{"formula": "B-diniobium pentoxide", "case": "F in an interstitial position", "xc": "r2SCAN", "remark": "this charge state isn't settled", "distance from the F atom to its nearest neighbour, Nb (charge +5) [Å]": 2.01}